Crystal & Symmetry & Case & Theory & Result \\
\hline
Al3PSb2 & Imm2 & - & HSE06@PBE & calculated electronic band gap 1.5 eV \\
NbVC(010) surface & P2₁/m & thickness t = 6.0 Å & SevenNet-0 (machine-learned potential) & surface energy σ 2.8 J/m² \\